Calculated properties

According to DFT-PBE, the (0001) surface of C40 NbSi2 in P6422 (6.6 Å film) (remark: doubtful: it includes the strain energy of another functional's geometry) has a surface energy γ of 2.21 J m⁻².

At the DFT-PBEsol level, the (100) surface plane of Ni2Cu in I4/mmm, No. 139 (6.2 Å film) shows a work function of 4.67 eV.

At the DFT-PBEsol level, Au_Cu (site 1 of 2) in Cu3Ag in P4/mmm, No. 123 (under -2% of biaxial strain in the (001) plane, 4.17% Au) shows a DOS within ~0.4 eV of EF of 0.283 states/eV per atom.

According to PET-OMAD-S (machine-learned potential), the (100) surface plane of In2AlSb3 in I-4m2, No. 119 (6.9 Å film) has a surface energy γ of 0.49 J m⁻².